Calculated properties

palmierite-type Ba₃V₂O₈ by HSE06 → computed Eg (direct) 5.56 eV; vs experiment: optical gap = 4.0 eV (rhombohedral, fundamental absorption boundary, optical absorption)